First-principles data

Within rev-vdW-DF2, CO on Si-terminated tetragonal MoSi$_{2}$(112) with 12.1 preadsorbed O atoms per nm² (periodic surface cell of 1.24 square nanometres) (remark: this method missed its lab check on clean surfaces; the surface itself rearranges; the layer has a lower arrangement that the search missed; may include a further rebuilding of the surface) is found to have an E$_{ads}$ (negative if bound) of -0.87 eV and a shift in adsorption energy vs. the clean surface (positive if weaker) of -0.11 eV.
gaseous PtCl4⁺ (doublet, rearranged, cation of: platinum tetrachloride) was studied in PBE0-D3(BJ)//ωB97X-D3(BJ) (remark: a ground state's spin is unsure), where its relative electronic energy of the quartet state (doublet = 0) equals -0.01 eV.
Within LDA, wz-AlN:Zn,Ti with 16.7% Zn and 16.7% Ti as percentages of all cation sites (film orientation (0001), +1% biaxial strain, Al$_{32}$Zn$_{8}$Ti$_{8}$N$_{48}$ simulation cell, one quasi-random structure) (remark: the same calculation in r2SCAN+rVV10 missed its lab check) is found to have a square of the thickness-mode electromechanical coupling factor k$_{t}$ of 13.1 %.
a freestanding (101)-oriented tetragonal HfO$_{2}$ (P42/nmc) thin film with a thickness of 5 cation layers (symmetry-constrained bare slab at +3% biaxial strain, indexed to a 3.6 × 3.6 × 5.2 Å cell) was studied in r²SCAN+rVV10 (remark: not checked against measurements; keeps its phase only while its symmetry is held; the k-mesh can miss a band edge), where its IP (average of both sides) equals 6.92 eV, its electron affinity averaged over both surfaces equals 2.27 eV and its computed band gap E$_{g}$ (counting any surface states) equals 4.7 eV.
Within LAK on r²SCAN geometries, an O atom (bonded to 2 In, 1 Ga and 1 Zn at 1.92 to 2.37 Å) in amorphous In-Ga-Zn oxide (In:Ga:Zn = 3:1:2) (defect-free, quenched sample 5) (remark: such values missed their lab check; a learned potential made the glass) is found to have a ¹⁷O C_Q of 2.27 MHz.
Within rev-vdW-DF2, CH$_{3}$C(CH$_{2}$)OH on Ni(111) (remark: this method missed its lab check on binding energies) is found to have a harmonic Gibbs free energy of adsorption at 10 Pa and 200 °C of 0.15 eV, a harmonic Gibbs free energy of adsorption at 10 Pa and 300 °C of 0.42 eV and a harmonic Gibbs free energy of adsorption at 10 Pa and 400 °C of 0.69 eV.
Within HSE06 ΔSCF on r²SCAN+rVV10 geometries, a surface N atom (bonded to 2 H and Al, and to Al of the adsorbate; donating 2 H bonds to N; level with the adsorbate-free surface's top heavy atom) beside the adsorbed product of the step N-AlMe2* + NH3 → N-AlMe(NH2)* + CH4 (earlier: AlMe3 monomer binds at N-H and loses Me as CH4) on AlN(10-10), with one NH2 on each top Al and one H on each top N (coverage 1.08 per nm²) (remark: its lab check passed, but had no case like this; the product may have lower forms) is found to have a binding energy E$_{b}$ of the nitrogen 1s level with respect to the vacuum level of the surface without adsorbates (calibrated to one measured line) of 402.73 eV and a binding energy offset of the nitrogen 1s photoemission peak from the substrate's own peak of 1.79 eV.
An In atom (bonded to 6 O; to 5 O without the defect; 2.95 Å from the defect) at an O vacancy (charge +2; the missing O was bonded to 3 In and 1 Zn; nearest metals In at 2.4 Å, In at 2.5 Å, Zn at 2.7 Å, In at 2.9 Å and Zn at 3.1 Å) in amorphous 5:1:6 indium-gallium-zinc oxide was studied in HSE06 on r²SCAN geometries (remark: such values missed their lab check, which had only other elements; a learned potential made the glass; the sign means little, as η is near 1), where its nuclear quadrupole interaction constant C_Q(¹¹⁵In) equals 309 MHz.
An In atom (bonded to 6 O at 2.09 to 2.38 Å) in a-InGaZnO$_{4}$ (cooling rate 3 K/ps) (quenched structure 4, no defects) was studied in HSE06 on r²SCAN geometries (remark: such values missed their lab check, which had only other elements; a learned potential made the glass), where its nuclear quadrupole interaction constant C_Q(¹¹⁵In) equals -245 MHz.
Ca-Ge co-doped h-BN-like AlN (8.33% Ca, 8.33% Ge of cation sites), constrained to be planar (σ = 0, single SQS configuration, Al$_{40}$Ca$_{4}$Ge$_{4}$N$_{48}$) was studied in HSE06 on r²SCAN+rVV10 geometries (remark: not checked against measurements), where its valence-band maximum relative to that of the wurtzite phase, aligned at the anions equals 0.49 eV and its E$_{CBM}$ − E$_{CBM}$(wurtzite), aligned at the anions equals 0.16 eV.
Within HSE06-D3(BJ)//r²SCAN+rVV10, the reaction Si2H6(g) → SiH3* + SiH3* (dissociative adsorption) at the two atoms of one dimer (bare Si and bare Si) on H-passivated Si(001)-2×1, except at the reaction site, with a single subsurface Sn atom just below that site (2.36 nm² simulation cell) (remark: not checked against measurements) is found to have an adsorption energy of the reactant before it reacts (negative values mean binding) of -0.68 eV and a ΔE$_{rxn}$ from the separated reactants to the product of -2.80 eV.
A surface O atom (bonded to 3 Zr, and to Zr of the adsorbate; 0.9 Å below the adsorbate-free surface's top heavy atom) beside the adsorbed product of the step O-Zr(NMe2)3* + O3 → O-Zr(NMe2)2(NMeCH2-OOOH)* (earlier: Zr(NMe2)4 binds at O-H and loses NMe2 as HNMe2) on hydroxylated (-111) surface of monoclinic ZrO$_{2}$ with 4.5 bridging OH groups per nm² (at a coverage of 0.75/nm²) was studied in r²SCAN ΔSCF on r²SCAN+rVV10 geometries (remark: its lab check passed, but had no case like this; the product may have lower forms), where its binding energy E$_{b}$ of the oxygen 1s level with respect to the vacuum level of the surface without adsorbates (calibrated to one measured line) equals 534.56 eV, its binding energy offset of the oxygen 1s photoemission peak from the substrate's own peak equals -0.10 eV, its O 1s core-level shift excluding final-state screening, relative to the same line of the substrate equals -0.03 eV and its O 1s final-state shift vs. the substrate line equals -0.07 eV.
Within rev-vdW-DF2//PBE0-D3(BJ), the gas-phase reaction CH3NHCH2CH2N(CH3)CH3 → CH3NHCH2CH2NCH3 + CH3 (remark: not checked against measurements) is found to have an enthalpy of reaction at 298 K of 308.2 kJ mol⁻¹.
the isolated neutral Cl–Te diatomic system (energy: CM frame, scattering: classical, potential: repulsive part, state: lowest found) was studied in scalar-relativistic CCSD(T) (remark: not checked against measurements), where its cross section for momentum transfer at an energy of 100 eV equals 4.61 Å², its cross section for momentum transfer at an energy of 300 eV equals 2.73 Å² and its cross section for momentum transfer at an energy of 1000 eV equals 1.39 Å².
[MoO$_{2}$Cl(OH)(H$_{2}$O)$_{2}$](aq) (distorted O$_{h}$, singlet) → [MoO$_{2}$Cl(OH)(H$_{2}$O)](aq) (TBP, singlet) (H₂O(l) used to balance the equation) was studied in LC-ωPBE-D3(BJ)/SMD//B3LYP-D4 with no outer waters (remark: not checked against measurements), where its standard Gibbs energy change at 25 °C equals 9.1 kJ mol⁻¹.
Within r²SCAN, an O atom (neighbours Ga at 1.89 Å (which has 4 O), Zn at 1.98 Å (4 O), Zn at 2.03 Å (4 O), Zn at 2.10 Å (3 O); 3.37 Å from the defect) at an O vacancy (charge +1; the missing O was bonded to 4 Zn; nearest metals Zn at 1.8 Å, Zn at 2.3 Å, Zn at 2.5 Å, Zn at 2.7 Å and Zn at 3.1 Å) in amorphous gallium zinc oxide with an atomic Ga:Zn ratio of 1:5 (remark: a learned potential made the glass; it may ionize in a larger cell; this form is never the stable one in HSE06) is found to have a s-channel spin population in the atom's projector augmented-wave sphere of 0.009 electrons and a p spin population ρ$_{p}$ inside the atom's PAW sphere of 0.026 electrons.